Simulation summary

compound  space group  case  theory  remark  ionization potential [eV]
IrSiTe  P2₁/c  (100) facet, terminated by Te over Ir, from the bulk band edges  HSE06  -  5.48
Ag2CdSnS4  Pc  (010) surface, ending in AgCdS2 over SnS, from the bulk band edges  r2SCAN+rVV10  -  6.01
potassium ozonide  I4/mcm  (101) facet, terminated by O over O and K₂O₂, from the bulk band edges  HSE06  -  6.56
keutschite (AgCu₂AsS₄)  -  (001) facet, terminated by a half-occupied layer of Cu over 2 S, from the bulk band edges  HSE06  -  5.44
KHoP₄O₁₂  C2/c  (110) facet, terminated by O over Ho, from the bulk band edges  r2SCAN  4f levels left out  7.37
Co₃Sb₄O₆F₆  R3  (022̄1) facet, terminated by a half-occupied layer of O₂F₂ over Sb, from the bulk band edges  HSE06  -  6.71
Sr3EuRhO6  R-3c  (02-21) surface, ending in O over SrEuO (out of SrEuO2) and O, from the bulk band edges  r2SCAN  -  3.26
Cu₂NiSiO₅  C2/m  (001) facet, terminated by O over 2 Cu, from the bulk band edges  r2SCAN+U  -  5.68
La2NiRuO6  P21/c  (111) surface, ending in 4 O over O, from the bulk band edges  r2SCAN  -  4.51
Ba₄RhO₆  R3̄c  (101̄1) facet, terminated by a half-occupied layer of Rh over 2 O, from the bulk band edges  HSE06  -  4.00
La₄Ti₃O₁₂  R3̄  (011̄2) facet, terminated by O over Ti, from the bulk band edges  HSE06  -  6.92
ZnMnS₂  P3m1  (112̄0) facet, terminated by ZnMnS₂ over ZnMnS₂, from the bulk band edges  HSE06  -  6.58
BaPb₂(CO₃)₂F₂  R3̄m  (0001) facet, terminated by Pb over CO₃, from the bulk band edges  HSE06  -  5.95
Sn₂H₃CPO₃Cl₂  P1̄  (001) facet, terminated by Cl over Sn, from the bulk band edges  HSE06  -  7.68
In₂AlAs₃  I4̄m2  (116) facet, terminated by In₂AlAs₃ over In₂AlAs₃, from the bulk band edges  r2SCAN+rVV10  -  5.20
AuInO2  R-3m  (01-15) surface, ending in half a plane of Au over O, from the bulk band edges  HSE06  -  5.38